DFT results

Crystal  Symmetry  System  Method  Remark  Defect-induced change in the 1s binding energy of one oxygen atom 4.2 Å from the center of the defect (initial-state model, relative to the perfect crystal) [eV]  Defect-induced change in the 1s binding energy of one oxygen atom 4.5 Å from the center of the defect (initial-state model, relative to the perfect crystal) [eV]  Defect-induced change in the 1s binding energy of one oxygen atom 4.6 Å from the center of the defect (initial-state model, relative to the perfect crystal) [eV]  Defect-induced change in the 1s binding energy of one oxygen atom 5.3 Å from the center of the defect (initial-state model, relative to the perfect crystal) [eV]
monoclinic HfO2  P21/c  Ba on Hf's site next to C on O's site, charge +2, on the O site with 3 Hf at 2.04 to 2.14 Å  r2SCAN meta-GGA  such values missed their lab check  -0.20  0.82  0.72  0.74